Computed values

1. interstitial Ir in amorphous Al₂SiO₅, charge 0, mean over cells' lowest sites: DFT (r2SCAN) (remark: not checked against measurements; a learned potential made the glass) solution energy (against bulk Ir) 3.95 eV, solution energy (against a free Ir atom) -3.16 eV
2. F on 1L 1T-SnS₂ (one adsorbed atom): r²SCAN+rVV10 distance to the nearest S atom (at its lowest site) 1.75 Å, height above the clean surface's outermost atom (at its lowest site) 1.34 Å, Bader charge (at its lowest site) -0.57 e, magnitude of its Hirshfeld spin moment (at its lowest site) 0.18 μB
3. pristine (001) facet of monoclinic-phase ZrO₂, ordered monolayer of the carboxylic acid C7H6O2 (R-COOH → RCOO* + H*, R = phenyl, H* on a surface anion), 2.48 molecules per nm², 2 per cell: rev-vdW-DF2 (remark: this kind of calculation missed its lab check; such tilts were far too large; includes a rearrangement of the surface) mean tilt of the tails from the surface normal 28.5 degrees
4. Al4Sb3As (P-43m), interstitial C, an ordered alloy: r²SCAN+rVV10 with HSE06 band edges (remark: a lower state may be missing; spin-orbit coupling matters here, and is left out) transition level above valence band (+1/0) 0.38 eV, transition level below conduction band (+1/0) 1.04 eV
5. HfSiO4 (I41/amd), Mn on Hf's site, charge +2, spin 5/2, about Cs symmetry, nucleus: O with 1 Si at 1.66 Å, 1 Mn at 1.85 Å and 1 Hf at 2.21 Å, 1.85 Å from the atom with the most spin: PBEsol on HSE06 geometries isotropic ¹⁷O hyperfine coupling a 0.21 MHz, axial ¹⁷O hyperfine coupling b (A∥ = a + 2b) 2.44 MHz, net spin on the atom (in its Voronoi cell) 0.013 electrons
6. reaction Ti(CH3)2Cp2* + H* → Ti(CH3)2(Cp)* + CpH* on N/Ti-terminated TiN(100): optB88-vdW//rev-vdW-DF2 (remark: this method puts whole depositions too far uphill) reaction energy (each species adsorbed separately) -0.82 eV
7. amorphous InGaZnO₄ generated with a cooling rate of 270 K/ps, In atom (neighbours O at 2.14, 2.15, 2.25 and 2.43 Å; nearest metal Zn at 2.86 Å; 3.22 Å from the defect) with the most spin in its sphere at an O vacancy holding one H (charge 0; as H on metal; the missing O was bonded to 2 In and 2 Zn; nearest metals Zn at 1.7 Å, Zn at 1.8 Å, Ga at 2.7 Å, In at 2.7 Å and Ga at 3.3 Å): LAK on r²SCAN geometries (remark: a learned potential made the glass; it may ionize in a larger cell; this form is never the stable one in HSE06) net s spin on the atom (in its PAW sphere) 0.220 electrons, net p spin on the atom (in its PAW sphere) 0.056 electrons, net d spin on the atom (in its PAW sphere) -0.002 electrons
8. monoclinic HfO₂ (P2₁/c), Sn_Hf-Nb_Hf pair, charge -2, spin 1/2, about C1 symmetry, nucleus: O with 3 Hf at 2.07 to 2.32 Å and 1 Nb at 2.27 Å, 2.27 Å from the atom with the most spin: hybrid DFT (HSE06) principal ¹⁷O hyperfine value (smallest in size) 1.87 MHz, principal ¹⁷O hyperfine value (middle in size) 3.84 MHz, principal ¹⁷O hyperfine value (largest in size) -7.05 MHz, core-polarization part of the isotropic ¹⁷O hyperfine coupling 1.26 MHz
9. protonolysis reaction MoOCl₃(g) + N₂H₄(g) → MoO(NH₂NH)Cl₂(g) + HCl(g): r²SCAN-D4//ωB97X-D3(BJ) (remark: the same calculation in ωB97M-V missed its lab check on transition metals' reaction enthalpies) reaction enthalpy at 298 K -26.7 kJ/mol
10. amorphous form of In₂O₃, In atom (bonded to 5 O at 2.03 to 2.42 Å), defect-free, quenched sample 6: r²SCAN with semicore states (remark: such values missed their lab check, which had only other elements; a learned potential made the glass) quadrupole coupling C_Q of ¹¹⁵In 149 MHz
11. cubic C (Fd3̄m), He_i at the 90° Shockley partial, Burgers vector 1/6⟨112⟩, line along ⟨110⟩, glide plane (111), core structure: glide set, with the double-period reconstruction, one defect per 10.1 Å of line: HSE06 on r²SCAN geometries (remark: the same calculation in r2SCAN missed its lab check in Si) binding energy to the dislocation (positive if they attract, charge 0) 2.72 eV
12. aqueous conversion of [V(C5H7O2)(H2O)4]²⁺ (octahedral, triplet, ligand bound by 2 carbonyl O) to [V(C5H7O2)(H2O)5]²⁺ (capped octahedral, triplet, ligand bound by 2 carbonyl O), balanced by liquid water; ligand, in any protonation state: acetylacetonate: ωB97M-V/SMD//B3LYP-D4 with no outer waters (remark: not checked against measurements) standard Gibbs energy change at 25 °C 31.6 kJ/mol
13. gaseous Pd(OH)(hfac), name: (hexafluoroacetylacetonato)(hydroxo)palladium: ωB97M-V without VV10//ωB97X-D3(BJ) (remark: not checked against measurements) mean static electronic polarizability 16.8 Å³
14. cubic Y₂O₃ (Ia3̄), Si_Y-N_O pair, charge +3, spin 1/2, on the Y site with 6 O at a mean 2.28 Å, about C1 symmetry, nucleus: Y with 6 O at 2.18 to 2.47 Å, 3.37 Å from the atom with the most spin: PBEsol on HSE06 geometries net spin on the atom (in its Voronoi cell) 0.009 electrons
15. amorphous gallium-zinc oxide (5:1 Ga:Zn), Ga atom (bonded to 4 O at 1.80 to 1.90 Å), defect-free, quenched sample 7: r²SCAN with semicore states (remark: such values missed their lab check; a learned potential made the glass) quadrupole coupling C_Q of ⁷¹Ga 17.9 MHz
16. gas-phase Cp protonolysis CpTa(CO)4 + HCl → TaCl(CO)₄ + CpH: ωB97X-D3(BJ) Ta-Cl distance (new bond in the first product) 2.32 Å, Ta-Cl Mayer bond order (new bond in the first product) 1.09, Hirshfeld charge on the Ta in the first product 0.32 e, H-C distance (new bond in the second product) 1.11 Å, H-C Mayer bond order (new bond in the second product) 0.92